Simulation summary

HfOsP [P-62m, no. 189], at the r2SCAN equilibrium geometry by PBEsol + Boltzmann transport with a constant mean free path (remark: the same calculation in r2SCAN missed its lab check; a component's sign depends on the scattering that is assumed; so anisotropic that a polycrystal's value can lie far from the mean) -> ordinary weak-field Hall coefficient at 295 K (negative if electron-like) (field along a) 0.949 ×10⁻¹⁰ m³/C, ordinary weak-field Hall coefficient at 295 K (negative if electron-like) (field along c) 14.5 ×10⁻¹⁰ m³/C, ordinary weak-field Hall coefficient at 295 K (negative if electron-like) (averaged over directions) 5.46 ×10⁻¹⁰ m³/C
rhodium monoarsenide [Pnma, no. 62], relaxed using the r2SCAN functional, b the shortest axis and c the longest by HSE06 + Boltzmann transport with a constant relaxation time (remark: the same calculation in r2SCAN missed its lab check on Hall coefficients for a constant mean free path; the mean Hall coefficient's sign depends on the scattering that is assumed) -> ordinary weak-field Hall coefficient at 295 K (negative if electron-like) (field along a) 2.16 ×10⁻¹⁰ m³/C, ordinary weak-field Hall coefficient at 295 K (negative if electron-like) (field along b) -0.606 ×10⁻¹⁰ m³/C, ordinary weak-field Hall coefficient at 295 K (negative if electron-like) (field along c) 11.5 ×10⁻¹⁰ m³/C, ordinary weak-field Hall coefficient at 295 K (negative if electron-like) (averaged over directions) 4.36 ×10⁻¹⁰ m³/C
Sc2Os5B4 [Pbam, no. 55], geometry optimized at the r²SCAN level, axis convention c < a < b by HSE06 + Boltzmann transport with a constant mean free path (remark: the same calculation in r2SCAN missed its lab check; its Fermi surface is small, so slight doping could change this greatly; so anisotropic that a polycrystal's value can lie far from the mean) -> ordinary weak-field Hall coefficient at 295 K (negative if electron-like) (field along a) 97.5 ×10⁻¹⁰ m³/C, ordinary weak-field Hall coefficient at 295 K (negative if electron-like) (field along b) -91.1 ×10⁻¹⁰ m³/C, ordinary weak-field Hall coefficient at 295 K (negative if electron-like) (field along c) -2.94 ×10⁻¹⁰ m³/C, ordinary weak-field Hall coefficient at 295 K (negative if electron-like) (averaged over directions) 1.15 ×10⁻¹⁰ m³/C
CaPdIn [Pnma, no. 62], relaxed using the r2SCAN functional, b the shortest axis and c the longest by PBEsol + Boltzmann transport with a constant relaxation time (remark: the same calculation in r2SCAN missed its lab check on Hall coefficients for a constant mean free path; a component's sign depends on the scattering that is assumed; so anisotropic that a polycrystal's value can lie far from the mean) -> ordinary weak-field Hall coefficient at 295 K (negative if electron-like) (field along a) 4.71 ×10⁻¹⁰ m³/C, ordinary weak-field Hall coefficient at 295 K (negative if electron-like) (field along b) 0.851 ×10⁻¹⁰ m³/C, ordinary weak-field Hall coefficient at 295 K (negative if electron-like) (field along c) 1.10 ×10⁻¹⁰ m³/C, ordinary weak-field Hall coefficient at 295 K (negative if electron-like) (averaged over directions) 2.22 ×10⁻¹⁰ m³/C